SevenNet-0 (machine-learned potential) gives ordered MgSn0.5Ge0.5N2 (space group Pc) a volume of 13.2 Å³ per atom.